## 1T-Gd2CCl2, absolute temperature 600 K
r²SCAN+rVV10 results
frequency below which heat is carried in 100 nm grains (50%): 64 cm-1
frequency below which heat is carried in 100 nm grains (90%): 180 cm-1

## Cd3ZnO4 (P-43m), p-type carriers
r²SCAN + spin-orbit coupling results
remark: The undoped crystal's own electrons and holes change the coefficient by 10 μV/K or more up to 10¹⁹ per cm³ at 300 K, up to 10²⁰ at 600 K and up to 10²⁰ at 900 K, and the second set's often at heavier doping and lower temperature too. Those values, of which some even have their sign reversed, hang on the gap, and on giving electrons and holes the same relaxation time. r2SCAN usually makes a gap too narrow. HSE06 gives these bands a gap of 1.21 eV
Seebeck coefficient at 900 K (doping 1e+18 per cm³): -95 μV/K
Seebeck coefficient at 900 K (doping 1e+19 per cm³): -71 μV/K
Seebeck coefficient at 900 K (doping 1e+20 per cm³): 232 μV/K
Seebeck coefficient at 900 K (doping 1e+21 per cm³): 235 μV/K

## CaO3 (Aea2)
DFT-r2SCAN results
remark: without LO-TO splitting
top optical phonon: 928 cm⁻¹

## CdBeS2 (Pna21)
DFT-r2SCAN results
highest polar longitudinal frequency: 589 cm-1

## Ti2GeO6 (Ibam)
DFT-r2SCAN results
remark: has imaginary modes; without LO-TO splitting
top optical phonon: 1023 cm⁻¹

## Ba2V2O7 (P-1), holes
r²SCAN + spin-orbit coupling results
remark: The holes are so heavy that they may hop rather than move in bands, which the calculation assumes
Seebeck coefficient at 900 K (doping 1e+18 per cm³): 820 μV/K
Seebeck coefficient at 900 K (doping 1e+19 per cm³): 622 μV/K
Seebeck coefficient at 900 K (doping 1e+20 per cm³): 424 μV/K
Seebeck coefficient at 900 K (doping 1e+21 per cm³): 226 μV/K

## BaCuCrSe3 (P21/m), absolute temperature 300 K
DFT-r2SCAN results
lattice thermal conductivity within one 100 nm grain (a): 0.98 W/(m K)
lattice thermal conductivity within one 100 nm grain (b): 2.3 W/(m K)
lattice thermal conductivity within one 100 nm grain (c): 1.1 W/(m K)

## FeCu2Al7 (P4/mnc)
DFT-PBEsol results
plasma energy: 3.2 eV
root mean square Fermi speed: 0.47 ×10⁶ m/s
states of both spins at Fermi level: 0.24 per eV per atom
electron phonon coupling lambda: 0.33
transport electron phonon coupling: 0.31
phonon energy below which half of the transport coupling lies: 22 meV

## Ba5Al5Pb (P-6m2)
DFT-r2SCAN results
plasma energy (a): 2.4 eV
plasma energy (c): 2.0 eV

## Na4P3 (Cmcm)
DFT-r2SCAN results
rms displacement along one axis at 0 K (Na): 0.075 Å
rms displacement along one axis at 0 K (P): 0.058 Å

## Cu3TaTeSe3 (R3m)
DFT-r2SCAN results
strongest Raman line: 216 cm-1
strongest Raman line percent of area: 37
strongest Raman line efficiency: 2300 ×10⁻⁹ per cm per sr
total Raman efficiency: 6100 ×10⁻⁹ per cm per sr
mean electronic permittivity: 7.04

## Bi4In2S9 (P-3c1)
r²SCAN+rVV10 results
mean linear thermal expansion (1000 K): 10.6 ppm/K
mean linear thermal expansion (1300 K): 10.7 ppm/K